First-principles data

compound  symmetry  method  result
TiRbI3  P1  r2SCAN+U+rVV10  Ps 0.0 μC/cm2
rubidium germanium bromide  Pna2_1  r2SCAN+rVV10  Ps 12.5 μC/cm2; upper limit of the energy barrier to polarisation reversal 15.2 meV atom⁻¹; potential-well depth of the polar phase (upper limit) 11.6 meV atom⁻¹; upper bound on the ideal switching field 9.6 MV/cm; energy difference ΔE (non-polar reference minus polar structure) 15.2 meV atom⁻¹